Computed values

Task: estimate the transition-state theory on HSE06-D3(BJ)//r2SCAN+rVV10 result for the reaction O-H* + Ru(C6H6)(chd) → O-Ru(chd)(C6H6·H)* (Ru(C6H6)(chd) = (benzene)(1,3-cyclohexadiene)ruthenium) on methylated a-SiO2 slab modeling SiOCH, bearing 2.8 Si-CH3 groups and 1.4 OH groups per nm² (1.45 nm² cell, gas at 10 Pa) (remark: r2SCAN+rVV10 missed its lab check on sticking probabilities; a higher saddle may lie on the way; a lower path may exist; one patch of a glass that a learned potential made; the product can fall back, so it assumes a further step that takes 1 s; the slab may have a lower form; with estimated vibrations).
Answer: log10 of the site-normalized net reaction rate in s⁻¹ at 150 °C, with competing channels neglected -17.7, log10 of the site-normalized net reaction rate in s⁻¹ at 250 °C, with competing channels neglected -17.4, log10 of the site-normalized net reaction rate in s⁻¹ at 350 °C, with competing channels neglected -17.1 and log10 of the site-normalized net reaction rate in s⁻¹ at 450 °C, with competing channels neglected -16.9

Task: estimate the transition-state theory on ωB97M-V//r2SCAN+rVV10 result for the reaction C2H3O2* + H* → CH4 + CO2* at a full inhibitor layer of acetic acid (bound by AcOH + NH2* → C2H3O2* + NH3; 4.3 per nm²) on a-Si3N4 with 4.3 NH2/nm² and 4.3 NH/nm² (1.16 nm² cell) (remark: r2SCAN+rVV10 missed its lab check on layers' densities and losses; its edge-sharing tetrahedra may be unusually reactive; one patch of a glass that a learned potential made; the loss may only thin the layer; the slab has a lower form; with estimated vibrations).
Answer: log10 of the site-normalized net reaction rate in s⁻¹ at 150 °C, with competing channels neglected -34.6, log10 of the site-normalized net reaction rate in s⁻¹ at 250 °C, with competing channels neglected -25.5, log10 of the site-normalized net reaction rate in s⁻¹ at 350 °C, with competing channels neglected -19.3 and log10 of the site-normalized net reaction rate in s⁻¹ at 450 °C, with competing channels neglected -14.8